Calculated properties

adsorbed CH3CCHC(CH2)O → adsorbed CH3CCHCCH2 + adsorbed O on θ-CuAl2(101) with Al/Cu termination by optB88-vdW//rev-vdW-DF2 (remark: not checked against measurements) => ΔE_rxn (species adsorbed separately) -1.04 eV
SnSSe stacked AbC AcB on a ZrSe2 layer, its Se side down and S side up (Se-Sn-S), sites labeled bottom to top, uppercase for anions and lowercase for cations, strained to the same lattice parameter by HSE06 on r2SCAN+rVV10 geometries (remark: not checked against measurements) => zone-center VBM energy with the top-side vacuum level set to zero -6.394 eV, fraction of the VBM probability density in layer 1 from the bottom 99 %, fraction of the VBM probability density in layer 2 from the bottom 1 %, E_CBM at M w.r.t. the vacuum above the top surface -5.300 eV, fraction of the CBM state localized on layer 1 from the bottom 97 %, fraction of the CBM state localized on layer 2 from the bottom 3 %
amorphous ZrO2, reaction Zr-O + H2S → Zr-SH + H-O of one molecule with one Zr-O bond, at one 2.13 Å bond picked as typical, with the attacked Zr bonded to 7 O, and the leaving O to 3 Zr at angles of 123° and 127° to the bond by PBE0-D3(BJ) on r2SCAN+rVV10 geometries (remark: the same calculation in r2SCAN+rVV10 missed its lab check on reaction energies; a learned potential made the glass; other bonds change too; the search is unsure in glasses with a metal; the molecule splits at another bond first; the attacked bond doesn't fully break) => overall reaction energy from the free gas molecule and guest-free glass to the product (negative if downhill) 0.60 eV
amorphous Ga-Zn-O with Ga:Zn = 1:5, Zn atom (bonded to 4 O; 3.24 Å from the defect) at an O vacancy holding one H (charge -1; as H on metal; the missing O was bonded to 1 Ga and 3 Zn; nearest metals Ga at 1.7 Å, Zn at 1.8 Å, Zn at 2.3 Å, Zn at 2.6 Å and Zn at 3.1 Å) by HSE06 on r2SCAN geometries (remark: such values missed their lab check; a learned potential made the glass; it may ionize in a larger cell; metals trap two of the electrons, and in HSE06 such forms are almost never as stable as charge +1) => zinc-67 quadrupolar coupling C_Q 19.2 MHz
La2O3(0001) (hexagonal, hydroxylated, 10.0 OH/nm²), O atom (bonded to Mo) of intact adsorbed MoO2Cl2, surface concentration Γ = 0.83 nm⁻² by PBEsol ΔSCF on r2SCAN+rVV10 geometries (remark: its lab check passed, but had no case like this; one of several forms of this termination; the surface is metastable, as it has a lower form; partly dissociated, with a bond stretched by over 18%; the substrate's O line converged slowly; a bond of the surface opens; a little less sure, as it converged slowly) => XPS chemical shift of O 1s from the substrate component 2.01 eV
gas-phase dissociative ionization e⁻ + LaCl2(NEtMe) → LaCl2 + NEtMe⁺ (rearranged) + 2 e⁻ by CCSD(T)//ωB97X-D3(BJ) (remark: not checked against measurements) => minimum energy thermochemically required for the reaction at 0 K 9.10 eV
zinc indium gallium oxide ZnInGaO4 in R3m, W substituting for In, ordered structure, charge state +2, 1 unpaired electron by DFT-PBEsol (remark: its small supercell probably lowers the symmetry; sensitive to a small gap between the defect's levels) => W–O stretching force constant for the nearest O atom 10.1 eV/Å², k_stretch(W–O) for the 2nd closest O atom to W 7.1 eV/Å², W–O stretching force constant for the 3rd to 4th nearest O atoms 7.0 eV/Å², W–O stretching force constant for the 5th nearest O atom 6.4 eV/Å², W–O stretching force constant for the 6th nearest O atom 5.6 eV/Å²
reaction Ru(CH2CHCHCH2)(PhEt)(g) → Ru(s) + cyclo[C(CHCH2)CHCHCHCHCH](g) + 2 C2H4(g), PhEt: ethylbenzene by ωB97M-V with measured sublimation enthalpies (remark: this method missed its lab check) => reaction enthalpy at 298 K 0.11 eV
ZB AsGa, Mg substituting for Ga neighboring As on the Ga site, charge -1, atom: As with 3 Ga at 2.41 to 2.42 Å and 1 Mg at 2.53 Å, 2.5 Å from the defect by r2SCAN ΔSCF (remark: such values missed their lab check; one k-point can split like atoms by about 0.3 eV) => ΔEB(As 3d) relative to the perfect crystal -0.63 eV, initial-state As 3d binding-energy shift with respect to the pristine crystal -0.72 eV, core-hole screening component of the arsenic 3d XPS chemical shift vs. the defect-free crystal 0.09 eV
diamond(111), with one H on each top C atom, after adsorbing 2.3 O per nm², in-plane supercell area: 0.88 nm2 by r2SCAN+rVV10 => ⟨q_Bader⟩ of added O with 1 C and 1 H neighbours -1.15 e, O–C bond length averaged over added O with 1 C and 1 H neighbours 1.439 Å, mean O-H bond length for added O bonded to 1 C and 1 H 0.967 Å
bixbyite O3Sc2, interstitial Ru atom by DFT-HSE06 (remark: a lower state may be missing; less sure for a partly filled d or f shell; the carriers may be the host's own; a charge may not be stable; the host's gap may be too narrow; this method missed its lab check) => (+4/+3) level relative to the valence band maximum 0.53 eV, (+4/+3) level's depth below the conduction band minimum 5.18 eV
the aqueous reaction NH2OH + [SiH2(OH)(BH3)]⁻ → SiH2(OH)(ONH2) + [BH4]⁻, undissociated molecules at 1 mol/L in pure water, no explicit solvent by ωB97M-V/C-PCM//B3LYP-D4 (remark: checked against only a few measurements; continuum solvation is poor at so high a charge) => Gibbs free energy of reaction at 25 °C -86.7 kJ/mol
Mo(110) with half a monolayer of O adsorbed at three-fold hollows in a (2×1) pattern, O atom (in C4H10O3P; bonded to P, and to 2 Mo of the surface) of reacted BuPO3H2 (split into C4H10O3P (on Mo) and H (on O)), surface concentration Γ = 0.55 nm⁻² by RPBE ΔSCF on r2SCAN+rVV10 geometries (remark: not checked against measurements; other products may be lower) => core-level O 1s binding-energy shift (relative to O bonded to P in gaseous BuPO3H2, after adding the adsorbate-free surface's work function) 0.01 eV
amorphous oxide with a metal composition of In:Ga:Zn = 3:1:2, O atom (bonded to 2 In, 1 Ga and 1 Zn; 3.56 Å from the defect) at an O vacancy (charge +2; the missing O was bonded to 4 In; nearest metals In at 2.3 Å, In at 2.4 Å, In at 2.5 Å, In at 2.6 Å and Ga at 3.5 Å) by LAK on r2SCAN geometries (remark: such values missed their lab check; a learned potential made the glass) => ¹⁷O NMR quadrupolar coupling parameter C_Q 2.77 MHz
clean Ir(111), ordered monolayer of the thiol C6HF5S (R-SH → RS* + ½ H2, R = pentafluorophenyl), areal density 2.62 nm⁻², 1-molecule supercell by rev-vdW-DF2 (remark: this kind of calculation missed its lab check; such changes were mostly too negative; a ring has leant over, and binds through its carbons) => work function change upon coating -0.27 eV
α-quartz SiO2(10-10) with 7.6 vicinal OH/nm², Al atom (bonded to 2 C and Cl, and to O of the surface) of intact adsorbed AlMe2Cl, surface concentration Γ = 0.76 nm⁻² by r2SCAN ΔSCF on r2SCAN+rVV10 geometries (remark: not checked against measurements) => Al 2p3/2 core-level shift with respect to Al bound to 2 C and Cl in gaseous dimethylaluminum chloride -1.40 eV, ΔEIS(Al 2p3/2) vs. Al bonded to 2 C and Cl in gaseous AlMe2Cl -0.56 eV, final-state relaxation contribution to the Al 2p3/2 BE shift with respect to the Al atom bonded to 2 C and Cl in the gas-phase dimethylaluminum chloride molecule -0.84 eV
CH3CH2CH3 on Co/Si-terminated CoSi2(110) by r2SCAN+rVV10//rev-vdW-DF2 (remark: the same calculation in rev-vdW-DF2 missed its lab check on binding energies) => harmonic ΔG_ads at 200 °C, 10 Pa 0.66 eV, harmonic ΔG_ads at 300 °C, 10 Pa 0.88 eV, harmonic ΔG_ads at 400 °C, 10 Pa 1.09 eV
Al diffusion along the Σ19 (331)[1-10] symmetric tilt grain boundary in fcc Cu by DFT-r2SCAN (remark: this method missed its lab check) => E_seg relative to the most stable bulk Cu site (negative = bound) -0.12 eV
zinc telluride ZnTe in F-43m, cleavage along the (110) plane, separated between two adjacent mixed Zn–Te layers, originally 2.16 Å apart by r2SCAN+rVV10 on r2SCAN geometries (remark: not checked against measurements) => relaxed work of separation W_sep in the 1×1 surface cell (both surfaces combined) 0.876 J/m2, sum of the unrelaxed surface energies of the two cleavage faces (γ1 + γ2) 1.512 J/m2, σ_max of the rigid traction–separation curve (estimated at the r²SCAN peak position) 9.45 GPa
gaseous SiF2(OtBu), name: (tert-butoxo)difluorosilicon by G0W0@ωB97X-D3(BJ)//ωB97X-D3(BJ) (remark: not checked against measurements) => ionization energy of occupied level 7, counted from the highest, degenerate levels grouped 14.0 eV, ionization energy of occupied level 8, counted from the highest, degenerate levels grouped 14.6 eV, ionization energy of occupied level 9, counted from the highest, degenerate levels grouped 14.8 eV, ionization energy of occupied level 10, counted from the highest, degenerate levels grouped 15.0 eV, ionization energy of occupied level 11, counted from the highest, degenerate levels grouped 15.2 eV, ionization energy of occupied level 12, counted from the highest, degenerate levels grouped 15.6 eV
amorphous Ga-Zn oxide (Ga:Zn = 2:1), Ga atom (with a share of the trapped electrons; neighbours O at 1.91, 1.96 and 1.99 Å; nearest metal Zn at 2.46 Å; 1.59 Å from the defect) at an O vacancy (charge 0; the missing O was bonded to 2 Ga and 1 Zn; nearest metals Ga at 1.6 Å, Zn at 1.8 Å, Ga at 2.3 Å, Ga at 2.5 Å and Zn at 3.4 Å) by HSE06 on r2SCAN geometries (remark: such values missed their lab check; a learned potential made the glass) => ⁷¹Ga NMR quadrupolar coupling parameter C_Q -21.6 MHz, electric field gradient asymmetry parameter 0.51
alpha-Al2O3, interstitial H atom neighboring Zr substituting for Al, charge -1, spin 1/2, about C1 symmetry, nucleus: Al with 6 O at 1.82 to 1.98 Å, 3.63 Å from the atom with the most spin by PBEsol on HSE06 geometries (remark: the isotropic part lacks core polarization) => ²⁷Al isotropic hyperfine coupling constant 24.6 MHz, ²⁷Al anisotropic hyperfine constant b (A∥ = a + 2b) 0.88 MHz
the aqueous equilibrium [Au(C3H3O4)(OH)(H2O)2]⁺ ⇌ [Au(C3H2O4)(OH)(H2O)] + H2O + H⁺, ligand, in any protonation state: malonate by PBE0-D3(BJ)/SMD//B3LYP-D4 with no outer waters and a literature proton hydration energy (remark: the same calculation in ωB97M-V/SMD missed its lab check; the method's mean absolute error on like measurements is 4.1 log units) => pK_a at 25 °C -6.6
isolated W adatom at the B-type step (triangular microfacet) on Pd(111) by DFT-PBEsol (remark: the same calculation in r2SCAN+rVV10 missed its lab check on metal adatoms; the adatom is metastable, as it's lower once it enters or rearranges the surface; the program warned about an electronic state) => step-foot adsorption energy, E_ads = E(slab+atom) − E(slab) − E(atom) -7.972 eV